First-principles data

According to HSE06 hybrid DFT, Ni2AgCu5 in C2/m (biaxially strained by -2% in the (010) plane) has a magnetic moment per atom of 0.18 Bohr magnetons per atom.

At the rSCAN level, PdNi2 in P-3m1 (+1.5% biaxial strain in the (0001) plane) (remark: doubtful: the run may have ended in a false, metastable or unconverged electronic or spin state) shows a magnetic moment per atom of 0.00 Bohr magnetons per atom.

According to DFT (PBEsol), BaAg2MnS4 in I222 (+1.5% shear strain between [001] and [100]) has a magnetic moment per atom of 0.39 Bohr magnetons per atom.

According to DFT (PBEsol), Ti2CrGa2 in P4/mbm has a magnetic moment per atom of 0.23 Bohr magnetons per atom.

According to r2SCAN meta-GGA, Pt2PdNi3 in P3m1 has a magnetic moment per atom of 0.59 Bohr magnetons per atom.

According to DFT (PBEsol), BaSrFe2O6 in P4/mmm ([001], [100] shear strain component = +6.75%) has a magnetic moment per atom of 0.72 Bohr magnetons per atom.

At the PBEsol+SOC level, Ti2Si2O7 in C2/m (cell parameters taken from Sc2Si2O7) shows a magnetic moment per atom of 0.18 Bohr magnetons per atom.

According to HSE06+D3(BJ), CuAgIrBr6 in R3 (biaxially strained by +2.4% in the (0001) plane) has a magnetic moment per atom of 0.11 Bohr magnetons per atom.